HfO₂(001) (monoclinic, clean surface), surface Hf atom (bonded to 5 O, and to F of the adsorbate; 0.9 Å below the adsorbate-free surface's top heavy atom) beside intact adsorbed NF3, surface coverage 0.95 nm⁻² by r²SCAN on r²SCAN+rVV10 geometries (remark: the surface is metastable, as it has a lower form; at best metastable, as a reacted form is lower) -> ground-state Bader charge of Hf 2.60 e, Bader charge on core-ionised Hf, counting the hole's positive charge 2.74 e